Simulation summary

Task: estimate the TASK result for V_O defect in the interface region of Al2O3 on Al0.25Ga0.75N(0001) (a-Al2O3/Al0.25Ga0.75N(0001) Ga-face, interface 1, 3.0 Å into the a-Al2O3, site bonded to 4 Al) (remark: one site in one model; shallow levels aren't counted; a lower structure may be missing).
Answer: stable charge state q at E_F = E_V (Al0.25Ga0.75N) 2 e and most stable defect charge when the Fermi energy is at the bottom of the Al0.25Ga0.75N conduction band 0.00 e

Task: estimate the DFT-r2SCAN result for an N-Ga2Al dangling bond near the polar Al0.25Ga0.75N/Si3N4 interfaces (1.1 Å inside Al0.25Ga0.75N from interface 2, Si3N4/Al0.25Ga0.75N on the (000-1) N face) (remark: one site in one model; shallow levels aren't counted).
Answer: stable charge state q at E_F = E_V (Al0.25Ga0.75N) 0.00 e and most stable defect charge when the Fermi energy is at the bottom of the Al0.25Ga0.75N conduction band -1 e

Q: What does TASK give for a Ga dangling bond (backed by three N) with added H near the interface of SiO2 on the polar faces of Al0.25Ga0.75N (0.5 Å deep in Al0.25Ga0.75N, measured from interface 1, its cation face (0001) adjoining SiO2) (remark: one site in one model; shallow levels aren't counted; a lower structure may be missing; the passivant doesn't stay bonded at the defect; the defect moves or rebonds away from this site)?
A: The stable charge state q at E_F = E_V (Al0.25Ga0.75N) is 2 e and the most stable defect charge when the Fermi energy is at the bottom of the Al0.25Ga0.75N conduction band is 0.00 e.